DFT results

crystal, symmetry, system, experiment, method, remark, formation energy [eV per atom]
Cd2MgSeTe2, P3m1, -, -, revPBE+D3(BJ), -, -0.5
moganite (silica), C2/c, -, SiO2 (phase not stated): formation enthalpy = -910.7 kJ/mol (298 K), SevenNet-l3i5 (machine-learned potential), -, -2.8
Sn₃TeSe₅, P3m1, -, -, optB86b-vdW, -, -0.3
ordered Sn₀.₅Si₀.₅O₂, P2₁, -, -, PBEsol, -, -2.1
Na2VNbO6, Fm-3m, -, -, WC, doubtful: it includes the strain energy of another functional's geometry, -2.4
YAlO₃ (yttrium orthoaluminate), R-3c, -, "YAlO3 (perovskite, Pnma): formation enthalpy = -1813.4 kJ/mol (298 K)", LDA, -, -3.7
KLiTaNbO₆, R3, -, -, PBE, -, -2.6
Hf₃Si₃N₈, R3, -, -, rev-vdW-DF2, doubtful: it includes the strain energy of another functional's geometry, -1.4
NaSi (sodium silicide), Fm-3m, -, -, vdW-DF-cx, -, 0.9
Mg5ZnO6, Cmmm, -, -, r²SCAN, doubtful: it includes the strain energy of another functional's geometry, -2.8
CO₂ (carbon dioxide), P3₂21, -, -, PBE, doubtful: it includes the strain energy of another functional's geometry, -0.8
HfWTi2Si4, Pm, -, -, PET-OMAD-S (machine-learned potential), -, -0.7
WMoSSe₃, -, sheet, -, PET-OMat-S (machine-learned potential), -, -0.7
NaLiVNbS6, R3, -, -, PBE, -, -0.9
LiLaGeP₂, Pmmm, -, -, PBE, -, -0.7
Sr2FeSeO6, Fm-3m, -, -, PBE, doubtful: it includes the strain energy of another functional's geometry, -1.7
Ta₂Mo₂Se₅Te₃, P3m1, -, -, PBE+D3(BJ), -, -0.5
ZrTa₃C₄, C2/m, -, -, PBEsol, -, -0.8
HfSnO₄, P-4m2, -, -, PBE, doubtful: it includes the strain energy of another functional's geometry, -2.4
PtSn₄, Ccce, -, -, revTPSS, -, -0.4
Pb3SiGe4, P3m1, -, -, PET-OMat-S (machine-learned potential), -, 0.3
PtCdSeTe, P4/mmm, -, -, r²SCAN, -, -0.3
ordered Si₃.₅Ge₁.₅C₂, Cm, -, -, vdW-DF-cx, doubtful: it includes the strain energy of another functional's geometry, 0.2
ordered Al₀.₇₅Ga₀.₂₅H₃, R-3m, -, -, SCAN, doubtful: it includes the strain energy of another functional's geometry, 0.0
Cd₃Y₂In₃, P-6m2, -, -, PW91, -, -0.1
MnFe₂Pd₄Ni₅, Pmm2, -, -, MACE-MPA-0 (machine-learned potential), -, -0.1
Cs₂SnGeI₆, P4/m, -, -, PET-OMAD-S (machine-learned potential), -, -1.0
Cs3Rb5O4, Cm, Cm order with 58% unlike pairs, -, r²SCAN, doubtful: it includes the strain energy of another functional's geometry, -1.1
Ti4Cr2CN, P-3m1, -, -, TPSS, doubtful: it includes the strain energy of another functional's geometry, -0.5
KLi₇Mn₂O₆, C2/m, -, -, PBE+U, -, -1.9
γ-Nb₄N₃, I4/mmm, -, -, SevenNet-0 (machine-learned potential), -, -0.9
ZrTiMo₂Si₈, Pm, -, -, PET-OMAD-S (machine-learned potential), -, -0.5